We ran r2SCAN+rVV10 on the (101) ordered GeSe0.2S0.8 surface (#12) and found that its surface energy is 0.31 J m-2.

When the (011) OsCd8Hg3Te12 surface (#1) is calculated with r2SCAN+rVV10, the surface energy is 0.40 J m-2.

When the (010) SnZr2Sc surface (#63) is calculated with r2SCAN, the surface energy is 1.27 J m-2.

When the (10-10) ZnNiLa surface (#189) (non-spin-polarized) is calculated with r2SCAN, the surface energy is 1.09 J m-2.

When the (021) BeGeAsP surface (#9) is calculated with r2SCAN+rVV10 (remark: may be polar), the surface energy is 1.29 J m-2.

When the (010) SnGa2Mn2 surface (#12) is calculated with r2SCAN, the surface energy is 0.78 J m-2.

We ran r2SCAN on the (310) Be12Mo surface (#139) and found that its surface energy is 2.54 J m-2.

We ran r2SCAN on the (110) surface of MnFe2Ge3 (Cmmm) and found that its surface energy is 1.41 J m-2.

We ran r2SCAN on the (110) ZrCd8Ag16Si7S32 surface (#8) and found that its surface energy is 0.27 J m-2.

When the (11-1) CuCa16Si7O32 surface (#1) is calculated with r2SCAN, the surface energy is 1.04 J m-2.

We ran r2SCAN+rVV10 on the (10-13) CdSb4Te7 surface (#164) and found that its surface energy is 0.41 J m-2.

We ran r2SCAN on the (001) Rh2CaGe2 surface (#139) and found that its surface energy is 1.05 J m-2.

We ran r2SCAN on the (331) fcc strontium surface and found that its surface energy is 0.42 J m-2.

When the (112) W8LuBa7O32 surface (#82) is calculated with r2SCAN, the surface energy is 0.52 J m-2.

We ran r2SCAN on the (001) Ga3GeCN3 surface (#6) (remark: may be polar) and found that its surface energy is 1.88 J m-2.

When the (10-11) GaFe8Ta3 surface (#156) is calculated with r2SCAN, the surface energy is 2.61 J m-2.

We ran r2SCAN on the (101) Mo2Na3N5 surface (#80) and found that its surface energy is 0.81 J m-2.

We ran r2SCAN on the (112) surface of Zn15SnGe16As8P24 (P1) and found that its surface energy is 0.75 J m-2.

We ran PBEsol on the (103) surface of Sc3As2S (Immm) and found that its surface energy is 0.72 J m-2.

When the (102) åkermanite-type MnBa2Ge2O7 surface is calculated with r2SCAN, the surface energy is 0.90 J m-2.

When the (10-12) PbCuEr surface (#186) (terminated at a different atomic plane) is calculated with r2SCAN, the surface energy is 1.18 J m-2.

When the (131) Sc6AsSe5 surface (#12) is calculated with r2SCAN, the surface energy is 0.55 J m-2.

We ran r2SCAN on the (01-18) surface of TiSnS2 (R-3m) and found that its surface energy is 0.39 J m-2.

We ran r2SCAN on the (001) AlIrSr2 surface (#38) and found that its surface energy is 0.37 J m-2.

We ran r2SCAN on the (10-1) InScS3 surface (#12) and found that its surface energy is 0.48 J m-2.

When the (10-12) SnPb3Zr5 surface (#193) is calculated with r2SCAN, the surface energy is 1.35 J m-2.

When the (10-10) Ga3MgSc5 surface (#193) is calculated with r2SCAN, the surface energy is 1.29 J m-2.

When the (100) β-distrontium silicate surface is calculated with r2SCAN, the surface energy is 0.97 J m-2.

When the (112) Be2MnSi surface (#119) is calculated with r2SCAN, the surface energy is 1.99 J m-2.

We ran r2SCAN on the (010) surface of Sc3ZnGa2 (Cmcm) and found that its surface energy is 1.13 J m-2.

When the (103) ordered AgCd0.5Zn0.5 surface (#123) is calculated with r2SCAN, the surface energy is 0.95 J m-2.

When the (010) InY2Ge2 surface (#65) is calculated with r2SCAN, the surface energy is 0.83 J m-2.